| Formula | Space group | Case | Functional | Remark | Result |
|---|---|---|---|---|---|
| Hf2TiGe2 | C2/m | - | rev-vdW-DF2 | - | density of states N(E) averaged over approximately E_F ± 0.4 eV 0.691 states/eV per atom |
| V2W5C2N5 | P3m1 | substitutional Mo impurity at the W site (Mo_W) (site 4 of 5), doped with 6.67% molybdenum | HSE12s | - | density of states N(E) averaged over approximately E_F ± 0.4 eV 0.262 states/eV per atom |
| AuAl | P-6m2 | - | PBEsol | - | density of states N(E) averaged over approximately E_F ± 0.4 eV 0.296 states/eV per atom |
| Ca2Ir4ZnGa3 | P-4m2 | Al substituting for Ga (5-fold site), 6.67% Al | r2SCAN | - | density of states N(E) averaged over approximately E_F ± 0.4 eV 0.370 states/eV per atom |
| ordered CoAl0.75Ga1.25 | P-43m | - | LDA (VWN) | - | density of states N(E) averaged over approximately E_F ± 0.4 eV 0.608 states/eV per atom |
| γ-titanium aluminide | P4/mmm | substitutional Zr impurity at the Al site (Zr_Al), 1 of 16 replaced | PBEsol | - | density of states N(E) averaged over approximately E_F ± 0.4 eV 0.912 states/eV per atom |
| CoPdGe4 | R-3m | - | SCAN+rVV10 | - | density of states N(E) averaged over approximately E_F ± 0.4 eV 0.367 states/eV per atom |
| SrHf7C8 | Fmmm | closely spaced impurity pair | r2SCAN | - | density of states N(E) averaged over approximately E_F ± 0.4 eV 0.294 states/eV per atom |
| Ti2AgAl3 | C2/m | substitutional Au impurity at the Ag site (Au_Ag), 1 of 6 replaced | HSE06 | - | density of states N(E) averaged over approximately E_F ± 0.4 eV 0.323 states/eV per atom |
| Au3Cu | Pm-3m | - | WC | - | density of states N(E) averaged over approximately E_F ± 0.4 eV 0.301 states/eV per atom |
| Ba2Ga3Si | Fmmm | substitutional Al impurity at the Si site (Al_Si), 1 of 4 replaced | r²SCAN+SOC | - | density of states N(E) averaged over approximately E_F ± 0.4 eV 0.461 states/eV per atom |
| 2H-AgNiO2 | P63/mmc | neutral F interstitial, 32-atom cell | r²SCAN+rVV10 | doubtful: the cells may differ in a second way, such as a distortion that only some of them made, so their differences needn't come from the stated change | density of states N(E) averaged over approximately E_F ± 0.4 eV 0.263 states/eV per atom; spin polarization ratio near the Fermi energy 95.09 %; maximum spin magnetic moment on a single atom 1.384 μB |
| Ni5B3 | Fmmm | substitutional Au impurity at the Ni site (Au_Ni) (4-fold site), 1 of 20 replaced | HSE06 | - | density of states N(E) averaged over approximately E_F ± 0.4 eV 0.315 states/eV per atom |
| Nb8CuRh7 | I4/mmm | middle pair | r²SCAN+D3(BJ) | - | density of states N(E) averaged over approximately E_F ± 0.4 eV 0.808 states/eV per atom; pair association energy (negative favors association) -0.010 eV |
| La2IrPt3Si4 | P-4m2 | Ga substituting for Pt (4-fold site), 1 in 12 | TM | - | density of states N(E) averaged over approximately E_F ± 0.4 eV 0.473 states/eV per atom |
| MgLaZnIn2 | I-4m2 | neutral Zn vacancy, 25-atom cell | LDA | - | density of states N(E) averaged over approximately E_F ± 0.4 eV 0.444 states/eV per atom |